Simulation summary

At the r2SCAN+D3 level, tetragonal bismuth oxyiodide (remark: the highest of several in any direction) shows a longitudinal optical phonon frequency at the Γ point of 498 1/cm.
According to revPBE+D3, Bi2Mo2O9 in P21/c (remark: D3 may have made this false; the highest of several in any direction) has a longitudinal optical phonon frequency at the Γ point of 903 1/cm.